Calculated properties

compound; symmetry; method; energy relative to the composition-weighted average of Rb₂KAs and Rb₂KP in their P63/mmc forms [meV atom⁻¹]
Rb8K4As3P; Imm2; r2SCAN; 0.626